First-principles data

With DFT (PBEsol), we obtain for diffusion of the Ru vacancy along the coincidence interface of RuAl(110) with O-terminated α-quartz SiO2(0001) (commensurate 10:6 interface supercell, rotated 0°, SiO2 strained 1.1%/-1%) (remark: the same calculation in r2SCAN missed its lab check; an idealized interface; not relaxed in its magnetic state; the interface was relaxed in a higher electronic state) a segregation energy from the same defect in bulk RuAl (negative if bound) of -2.63 eV.
Calculations on diffusion of the substitutional Ag–V_Ru complex along the [1-10]-axis Σ3 (112) symmetric tilt grain boundary of RuAl (CsCl type) with RPBE (remark: not checked against measurements) yield a segregation energy from the same defect in bulk RuAl (negative if bound) of -0.69 eV.